When Li4PdSbO6 (space group No. 5) is calculated with HSE06, the calculated bandgap energy is 2.06 eV.
We ran r²SCAN on Ba2Au3SnGe4 (space group No. 115) and found that its calculated bandgap energy is 0.00 eV.